amorphous oxide of In and Ga in the atomic ratio 3:1, O atom (bonded to 3 In and 1 Ga; 3.63 Å from the defect) at an O vacancy (charge 0; the missing O was bonded to 2 In and 2 Ga; nearest metals Ga at 1.5 Å, Ga at 1.7 Å, In at 2.5 Å, In at 2.7 Å and In at 3.6 Å) / LAK on r²SCAN geometries (remark: such values missed their lab check; a learned potential made the glass) / ¹⁷O quadrupole coupling C_Q (eQV_zz/h) -1.53 MHz
α-cristobalite SiO2(101) with 4.9 single silanols per nm², C atom (in C5H14OSbSeSi; bonded to 3 H and C) of the adsorbed product of the step O-Sb(OEt)2* + Se(SiMe3)2 → O-Sb(OEt)(Se(SiMe3))* + SiMe3(OEt) (earlier: Sb(OEt)3 binds at O-H and loses OEt as EtOH), coverage 0.61 per nm² / HSE06 ΔSCF on r²SCAN+rVV10 geometries (remark: its lab check passed, but had no case like this; the product may have lower forms; less sure, as electrons probably drifted into a level that the hole pulls down) / C 1s core ionization energy (relative to the vacuum level of the surface with no adsorbate, calibrated using one experimental peak) 290.26 eV
Ag_Mo in free-standing monolayer 2H-MoTe2 / dielectric-dependent range-separated hybrid r²SCAN (remark: such values missed their lab check) / donor level (1+/0) above E_v 0.45 eV / donor ionization energy (1+/0) 1.45 eV / (+1/0) charge transition level relative to the vacuum level -4.95 eV / acceptor ionization energy (0/1−) 1.23 eV / acceptor level (0/1−) below E_c 0.67 eV / (0/-1) charge transition level relative to the vacuum level -4.17 eV
gaseous InMe(OEt), name: ethoxo(methyl)indium / G0W0@ωB97X-D3(BJ)//ωB97X-D3(BJ) (remark: not checked against measurements) / E_B of occupied level 13 (numbered from the HOMO, degenerate levels grouped) 15.7 eV / E_B of occupied level 14 (numbered from the HOMO, degenerate levels grouped) 19.6 eV / E_B of occupied level 15 (numbered from the HOMO, degenerate levels grouped) 21.8 eV / E_B of occupied level 16 (numbered from the HOMO, degenerate levels grouped) 23.2 eV / E_B of occupied level 17 (numbered from the HOMO, degenerate levels grouped) 23.3 eV / E_B of occupied level 18 (numbered from the HOMO, degenerate levels grouped) 24.2 eV
In-Ga-Zn oxide (amorphous, 1:2:1 metal atomic ratio), Ga atom (bonded to 4 O; to 5 O without the defect; 2.32 Å from the defect) at an O vacancy (charge +2; the missing O was bonded to 1 In and 3 Ga; nearest metals In at 2.0 Å, Ga at 2.3 Å, Ga at 2.3 Å, Ga at 2.6 Å and Ga at 3.4 Å) / r2SCAN meta-GGA (remark: not checked against measurements; a learned potential made the glass; includes a lasting rearrangement of the glass; without the cell's charged background, about 0.2 eV higher per unit of positive charge; with the core hole its sign may differ) / initial-state Ga 1s core-level binding energy shift relative to the Ga average in the defect-free film 0.29 eV / initial-state Ga 1s core-level shift (CLS) from the same atom's binding energy in the pristine structure 0.08 eV
4H-SiC [P63mc], Ta on Si's site, 4H polytype, charge -1, spin 1, on the quasi-cubic site of Si, about C3v symmetry, nucleus: Si with 4 C at 1.84 to 1.92 Å, 2.89 Å from the atom with the most spin, mean of 3 alike / r²SCAN on HSE06 geometries (remark: the isotropic part lacks core polarization) / ²⁹Si isotropic hyperfine coupling constant -27.2 MHz / anisotropic ²⁹Si hyperfine constant b (A∥ = a + 2b) -0.55 MHz
surface reaction SiH3CH3* → CH3* + SiH3* over Si-terminated tetragonal WSi2(112) pre-covered by 16.9 F atoms per square nanometre, supercell area of 1.24 nm² / harmonic transition-state theory on optB88-vdW//rev-vdW-DF2 (remark: the same calculation in rev-vdW-DF2 missed its lab check on clean surfaces' barriers; the surface itself rearranges; the layer rearranges into a lower form than its reference; the layer has a lower arrangement that the search missed; the barrier may be too high, as the path starts above the reactants' lowest state; counts from the reactant's rearranged layer; the top may be too high, as its layer is in a higher form than the reactant's; may include a further rebuilding of the surface; only an estimate, as no saddle converged) / log10 k_fwd (s⁻¹) at 200 °C -50.3 / log10 k_fwd (s⁻¹) at 300 °C -39.6 / log10 k_fwd (s⁻¹) at 400 °C -32.1
SiO2 on InGaZnO4 (both amorphous), O atom (bonded to 1 Zn at 1.96 Å and 2 In at 2.09 to 2.11 Å; 1.5 Å from the defect's centre; 2.3 Å into the amorphous InGaZnO4 from the interface) at a Ga vacancy with added H (charge -2; 3.0 Å into the amorphous InGaZnO4 from the interface) in a stack / r²SCAN ΔSCF on HSE06 geometries (remark: atoms' shifts narrowly missed their lab check; one small model of the interface; includes a wider rearrangement of the stack) / O 1s XPS peak shift toward higher binding energy from the average position inside the amorphous InGaZnO4 before the defect is introduced -0.43 eV
rutile tin(IV) oxide, gold replacing tin, μ_tot(q = +1) = 0 μB, μ_tot(q = 0) = 1 μB / r2SCAN meta-GGA (remark: the carrier changes its orbital on the way; from an extrapolated curve; such barriers missed their lab check, and real ones can be far lower) / ΔE_b for electron capture, q = +1 (classical, from potential energy curves along the configuration coordinate) 0.04 eV
aqueous conversion of [WO2(C6H5O)(OH)2]⁻ (trigonal bipyramidal, singlet, ligand bound by 1 phenolic O) to [WO2(C6H5O)(OH)2(H2O)]⁻ (octahedral, singlet, ligand bound by 1 phenolic O), balanced by liquid water; ligand, in any protonation state: phenolate / PBE0-D3(BJ)/SMD//B3LYP-D4 with no outer waters (remark: not checked against measurements) / standard Gibbs energy change (ΔG°, 25 °C) 15.8 kJ mol⁻¹
Ta at the coincidence interface of Ir(111) with O-terminated α-quartz SiO2(0001), one solute atom per 0.83 nm², matched at 13:4 surface cells, rotated by 13.9°, SiO2 strained by -0.4% and -0.4% / RPBE (remark: the same calculation in r2SCAN missed its lab check; an idealized interface, with no sites tried inside the SiO2; the partner has distorted; may depend strongly on the coverage; the fracture surfaces are metastable; the bare oxygen-rich face may have a lower form) / Rice-Wang strengthening energy per solute atom (positive = strengthening, negative = embrittling), solute remaining on the Ir surface 1.30 eV
HfO2 on Al2O3 (both amorphous), Al atom (bonded to 5 O at 1.81 to 2.00 Å; 2.7 Å from the defect's centre; 0.2 Å into the amorphous Al2O3 from the interface) at an O vacancy (charge +2; 0.5 Å into the amorphous HfO2 from the interface) in a stack / HSE06 ΔSCF (remark: atoms' shifts narrowly missed their lab check; one small model of the interface; includes a wider rearrangement of the stack; atoms move off their sites; the frozen core made Al's shifts 12% off in test molecules) / Al 2p XPS peak shift toward higher binding energy from the average position inside the amorphous Al2O3 before the defect is introduced 0.78 eV
ordered Hf0.5Zr0.5O2 [Pc], complex formed by a vacant oxygen site and lanthanum replacing zirconium, O site, 1 Hf + 2 Zr neighbours at a mean 2.11 Å, net moment 1 μB at charge -2 and 0 μB at charge -3 / HSE06 hybrid DFT (remark: one charge is never the lowest (negative U); such values missed their lab check) / Franck–Condon relaxation energy in charge state -2 after a vertical transition from charge state -3 0.81 eV / Huang–Rhys factor S for relaxation in charge state -2 from the geometry of charge state -3 26 / ħω_eff, charge state q = -2, along the -2/-3 configuration coordinate 24 meV / Franck–Condon relaxation energy in charge state -3 after a vertical transition from charge state -2 0.73 eV / Huang–Rhys factor S for relaxation in charge state -3 from the geometry of charge state -2 22 / ħω_eff, charge state q = -3, along the -2/-3 configuration coordinate 24 meV
acetylacetonate complex Ru(acac)2 adsorbed at the Al/Ru-terminated (110) face of RuAl, acac: acetylacetonate / RPBE//rev-vdW-DF2 (remark: the same calculation in rev-vdW-DF2 missed its lab check) / formation energy relative to Ru(s), CH4(g), H2O(g) and H2(g) 13.46 eV
In-Ga-Zn oxide (amorphous, 2:1:2 metal atomic ratio), In atom (bonded to 6 O; 3.86 Å from the defect) at interstitial H (charge -1; as a hydroxyl; nearest metals Zn at 2.6 Å, Zn at 2.7 Å, In at 2.7 Å, Ga at 3.0 Å and Zn at 3.2 Å) / HSE06 on r²SCAN geometries (remark: such values missed their lab check, which had only other elements; a learned potential made the glass; it may ionize in a larger cell; metals trap two of the electrons, and in HSE06 such forms are almost never as stable as charge +1; includes a lasting rearrangement of the glass) / ¹¹⁵In quadrupolar coupling constant C_Q 126 MHz
H-terminated Ge(111) (one H per surface Ge atom), etch step (*Ge)SiH2Cl + H2O(g) → *GeH + SiH2Cl(OH)(g) (H2O breaking the last Si-Ge back bond), cell area 1.25 nm² / rev-vdW-DF2//r²SCAN+rVV10 (remark: r2SCAN+rVV10 missed its lab check on barriers) / activation energy from the adsorbed state 1.05 eV / TS energy relative to isolated reactants 0.88 eV / E_a,rev (from adsorbed products) 1.53 eV / overall activation barrier including desorption (largest uphill energy difference from any state to a later one) 1.05 eV